Calculated properties

Calculations on Al2O3: α-Al2O3 with 1 Hf and 1 Mg added, and 3 Al removed, in charge state −1, structure ce3e67 with r2SCAN meta-GGA yield a relative energy (starting structure = 0) of -0.37 eV.